DFT results

With PBEsol, we obtain for Hf_Sn^{×} (site 1 of 2) in HfSn2GeO8 (space group Cm, No. 8) (36-atom cell, from the pure elements) a formation energy of -5.25 eV.

Calculations on the (010) surface of In3Al2P4As (space group Imm2) (8.1 Å film) with HSE06 yield a surface energy of 0.75 J/m2.

With PBEsol, we obtain for Mg2Hg4Se5S (space group P1) a bulk modulus of 51 GPa.

With HSE06, we obtain for a neutral Ti vacancy (next to 8 Ti and 6 W) in TiW (space group Pmmn) (32-atom cell, Ti-rich) (remark: doubtful: it includes the strain energy of another functional's geometry) a formation energy of 2.58 eV.

Calculations on KScTe4 (space group P4/nbm, No. 125) with HSE06 yield a calculated band gap of 0.41 eV.

Calculations on Ti4SiN2 (space group Cmcm, No. 63) with HSEsol yield a calculated band gap of 0.00 eV.

With HSE06, we obtain for MgZr6Bi2 (space group P-62m) a calculated band gap of 0.00 eV.

With HSE06, we obtain for V_Mg^{×} in Mg2Ir2Ga (space group P4/mbm, No. 127) (40-atom cell, from the pure elements) (remark: doubtful: it includes the strain energy of another functional's geometry) a formation energy of 2.55 eV.

With PBEsol, we obtain for Cd substituting for La in Ba2LaTaO6 (space group R-3) (1 in 4) a largest spin moment on one atom of 0.066 μB.

With r2SCAN, we obtain for Co2Ni3Al3 (space group Amm2, No. 38) (remark: doubtful: it includes the strain energy of another functional's geometry) an energy of mixing from Co5Al3 and Ni5Al3 in the Cmmm structure of 46.49 meV/atom.

Calculations on a 2D sheet of Hf2ZrV2Se10 (space group C2/m, No. 12) (2 layers) with rVV10 yield a magnetic moment of 0.15 μB/atom.

With r2SCAN, we obtain for Rb substituting for Sr in Sr2CrTaO6 (space group I4/m) (1 in 8) (remark: not the ground state) a lattice constant a of 5.574 Å, a lattice constant c of 7.873 Å, a mean distance from the doped site to its 12 nearest neighbours of 2.860 Å and a change in volume per atom of -0.140 %.

In the lab, CrPt3 (Pm-3m) shows an ordered moment of 2.22 μB (for Cr, 300 K, ordered alloy). With HSE06, we obtain for L12 CrPt3 (space group Pm-3m) (remark: doubtful: the cells may be in different spin or electronic states, so their differences needn't come from the stated change) a density of states within about 0.4 eV of the Fermi level of 0.827 states/eV per atom, a spin polarisation near the Fermi level of 51.50 % and a largest spin moment on one atom of 3.480 μB.

Calculations on the (10-10) surface of MgZn2O3 (space group P-3m1) (5.2 Å film) with HSE06 yield an electron affinity of 4.50 eV.

With GAM, we obtain for Li_Sn in CZTSe (space group I-42m, No. 121) (1 in 4) (remark: doubtful: it includes the strain energy of another functional's geometry) a substitution energy of 0.56 eV.

Calculations on the (001) surface of Cs2IrOCl5 (space group Cmcm) (8.6 Å film) with HSE06 yield an electron affinity of 4.53 eV.

Calculations on Al_Cd (site 4 of 4) in Cd6SeTe5 (space group R3, No. 146) (1 in 12) with PBEsol yield a calculated widest gap near the Fermi level of 0.541 eV and a calculated gap between filled and empty levels of 0.000 eV.

Calculations on Zr4GaAl (space group P4/mcc, No. 124) with HSE06 yield a density of states within about 0.4 eV of the Fermi level of 0.842 states/eV per atom.

Calculations on Hf3Zr2C2N3(110) (space group I4mm, No. 107) (6.8 Å film) with HSE06 yield a work function of 2.53 eV.

With r2SCAN, we obtain for BaCu4P2(110) (space group C2/m, No. 12) (7.6 Å film) a work function of 4.46 eV.

Calculations on Ba2LuScAu2Te6 (space group C2/m) with AM05 yield an electron effective mass of 0.85 m_e.

With HSE06, we obtain for Pt2ZnGe2(0001) (space group P-3m1, No. 164) (10.3 Å film) (remark: doubtful: it includes the strain energy of another functional's geometry) a surface energy of 0.59 J/m2.

With PBEsol, we obtain for Co_Ni (next to 4 Fe and 8 Ni) in Fe4Pt4Ni5 (space group P-1, No. 2) (1 in 10) a substitution energy of 0.07 eV.

With TM, we obtain for a neutral Mo-on-W antisite (site 3 of 3) in TaW5Mo4 (space group P4/mmm) (40-atom cell) a density of states within about 0.4 eV of the Fermi level of 0.504 states/eV per atom.

Calculations on O_N in Ca4Sn2N (space group I41/amd, No. 141) (1 in 4) with MACE-MPA-0 (machine-learned potential) yield a substitution energy of -3.47 eV.

Calculations on Se_S^{×} (next to 1 Ta and 2 W) in TaW3S4Se4 (space group Imm2, No. 44) (24-atom cell, from the pure elements) with rVV10 yield a formation energy of 0.67 eV.

With r2SCAN, we obtain for In2AlNP2(010) (space group Imm2, No. 44) (7.9 Å film) a surface energy of 0.87 J/m2.

Calculations on a (100) film of ZrNb2C2 (about 10 Å thick (on the ordered crystal's own axes), with B for the outermost C) with PBEsol yield a density of states within about 0.2 eV of the Fermi level of 0.590 states/eV per atom.

With PBEsol+SOC, we obtain for a 2D sheet of InCrS3 (space group Cmc21, No. 36) (1 layer) a magnetic moment of 0.60 μB/atom.

Calculations on P_O in anatase titanium dioxide (1 in 20) with HSE06 yield a lattice constant c of 9.715 Å, a mean distance from the doped site to its 3 nearest neighbours of 2.355 Å and a change in volume per atom of 5.264 %.

With PET-OMat-S (machine-learned potential), we obtain for Ca2CdSbBi(100) (space group Cmc21, No. 36) (7.0 Å film) a surface energy of 0.65 J/m2.

Calculations on Bi substituting for Sb (site 2 of 2) in Ga2Al3P3Sb2 (space group Cm) (1 in 6) with HSE06 yield a calculated widest gap near the Fermi level of 1.172 eV and a calculated gap between filled and empty levels of 1.172 eV.